Computed values

TiGe₂S₂O₄ (P1); SevenNet-l3i5 (machine-learned potential); softest optical mode frequency at q = 0 (negative if unstable): 67.82 cm-1
BaHg₂PAs (P4mm); PET-OMAD-S (machine-learned potential); softest optical mode frequency at q = 0 (negative if unstable): 24.21 cm-1
half-Heusler HfNiSi; PW91; softest optical mode frequency at q = 0 (negative if unstable): 233.3 cm-1
ZrPtS₂Se₂, 2D sheet, in-plane strain: +0.75%, biaxial; PET-OMat-S (machine-learned potential); softest optical mode frequency at q = 0 (negative if unstable): 51.35 cm-1
Ga3AlP4 (P3m1); DFT (PBEsol); softest optical mode frequency at q = 0 (negative if unstable): 61.14 cm-1; mean clamped-ion dielectric constant: 9.914; orientationally averaged refractive index in the long-wavelength limit: 3.149
rock-salt titanium carbide, biaxial ε_∥ = +0.75%, (001) plane; GFN1-xTB (tight binding); softest optical mode frequency at q = 0 (negative if unstable): 355.8 cm-1
TiMo₂N₃ (P6̄m2); DFT (PBE); softest optical mode frequency at q = 0 (negative if unstable): 97.13 cm-1
CsGeBrI₂ (Cm); MACE-MPA-0 (machine-learned potential); softest optical mode frequency at q = 0 (negative if unstable): 19.47 cm-1
CdZnSSe (P3m1), uniaxial [0001] strain of +1.2%; PET-OMAD-S (machine-learned potential); softest optical mode frequency at q = 0 (negative if unstable): 46.92 cm-1
RuSi₂ (Fm3̄m); DFT (r2SCAN); softest optical mode frequency at q = 0 (negative if unstable): 256.4 cm-1
Li2RhGa (F-43m); DFT (PBEsol); softest optical mode frequency at q = 0 (negative if unstable): 179.2 cm-1
cobalt(II) selenide (P6₃/mmc), under an applied pressure of 6 GPa; DFT (PBE); softest optical mode frequency at q = 0 (negative if unstable): 109.1 cm-1
Y2TiSiO7 (Cm); MACE-MPA-0 (machine-learned potential); softest optical mode frequency at q = 0 (negative if unstable): 107.8 cm-1
CdGeCl₆, 2D sheet, with the lattice vectors of CdSiCl₆; DFT (PBE); softest optical mode frequency at q = 0 (negative if unstable): 48.06 cm-1
cubic SrZrO3 (Pm-3m), at 5 GPa; RPBE; softest optical mode frequency at q = 0 (negative if unstable): -45.66 cm-1
AgAl (P-6m2); MACE-MPA-0 (machine-learned potential); softest optical mode frequency at q = 0 (negative if unstable): 116.1 cm-1
KNaGeF₆ (F4̄3m), biaxial ε_∥ = -0.5%, (001) plane; DFT (PBEsol); softest optical mode frequency at q = 0 (negative if unstable): -41.85 cm-1
InGaS2, sheet, +1% biaxial strain in its plane; DFT (PBEsol); softest optical mode frequency at q = 0 (negative if unstable): 53.79 cm-1
CuPt-ordered InGaAs2 (R3m), +3.6% biaxial strain in the (0001) plane, other dimensions held; PET-OMat-S (machine-learned potential); softest optical mode frequency at q = 0 (negative if unstable): 47.34 cm-1
LaIr₃Ge₂ (P6/mmm), uniaxial [11̄00] strain of -1.5%; DFT (PBEsol); softest optical mode frequency at q = 0 (negative if unstable): 48.30 cm-1
HfPt3Se8 (C2/m); PBE+D3(BJ); softest optical mode frequency at q = 0 (negative if unstable): -66.25 cm-1
CuZnO₂ (P3m1); DFT (PBEsol); softest optical mode frequency at q = 0 (negative if unstable): 32.33 cm-1
CaCd₂Sb₂ (P3̄m1); PET-OMat-S (machine-learned potential); softest optical mode frequency at q = 0 (negative if unstable): 44.74 cm-1
PtPdNi₂Ge₄ (Pm); PET-OMat-S (machine-learned potential); softest optical mode frequency at q = 0 (negative if unstable): 70.75 cm-1
zirconium disulfide (Pca2₁), uniaxial [100] strain of -0.75%; DFT (PBEsol); softest optical mode frequency at q = 0 (negative if unstable): 86.87 cm-1
SnSiC2 (P63mc); DFT (PBE); softest optical mode frequency at q = 0 (negative if unstable): 80.59 cm-1
Ga₄SnSiO₁₀ (Amm2), with the lattice vectors of Al₄SnSiO₁₀; DFT (PBEsol); softest optical mode frequency at q = 0 (negative if unstable): 51.91 cm-1
Mo₆C₅ (C2/m); PET-OMat-S (machine-learned potential); softest optical mode frequency at q = 0 (negative if unstable): 73.28 cm-1
GaSb, sheet; DFT (PBEsol); softest optical mode frequency at q = 0 (negative if unstable): 48.36 cm-1
Ga₂TeSe (P6̄m2), under an applied pressure of 8 GPa; DFT-LDA; softest optical mode frequency at q = 0 (negative if unstable): 34.21 cm-1
RuPdSn₈ (I4̄c2); SevenNet-0 (machine-learned potential); softest optical mode frequency at q = 0 (negative if unstable): 18.81 cm-1
AgNO3 (R-3c), on the lattice of NaNO3; DFT (PBE); softest optical mode frequency at q = 0 (negative if unstable): -67.95 cm-1